Calculated properties

Formula  Space group  Method  Shear modulus [GPa]  Young's modulus [GPa]
rhombohedral ZrSmN₂  R3̄m  DFT-PBEsol  141  347